Calculated properties

| crystal | theory | remark | result |
|---|---|---|---|
| glassy Si0.67B0.19Al0.08Ca0.06O0.64N0.78 | r2SCAN+rVV10 | a learned potential made the glass | average Z*(Al) 2.74 e; average Z*(B) 2.00 e; average Z*(Ca) 2.46 e; average Z*(N) -2.20 e; average Z*(O) -1.89 e; average Z*(Si) 3.22 e |
| glassy Ga2O3-doped ZnO (13.6 mol% Ga2O3) | r2SCAN with HSE06's shift | a learned potential made the glass | index of refraction at 633 nm 2.002 |